Computed values

Q: What does PET-MAD-S 1.6+D3(BJ) (machine-learned potential) give for LaScSi2O7 in C2 (+0.8% biaxial strain in the (010) plane)?
A: The strain energy is 1.183 meV atom⁻¹ and the average of the two in-plane principal stresses (tension taken as positive) is 1.908 GPa.

Task: estimate the SevenNet-0 (machine-learned potential) result for TaNbO5 in Pmm2 (+2% biaxial strain in the (100) plane).
Answer: strain energy 8.560 meV atom⁻¹ and average of the two in-plane principal stresses (tension taken as positive) 4.513 GPa

Q: What does PET-OMat-S (machine-learned potential) give for SrFePt in Imma, #74 (-1.2% uniaxial strain along [100])?
A: The strain energy is 0.914 meV atom⁻¹ and the tension-positive uniaxial stress is -1.274 GPa.

Q: What does rigid-ion Morse (force field) give for Al2ZrO5 in Cmcm (+3% biaxial strain in the (001) plane)?
A: The strain energy is 20.17 meV atom⁻¹ and the average of the two in-plane principal stresses (tension taken as positive) is 9.128 GPa.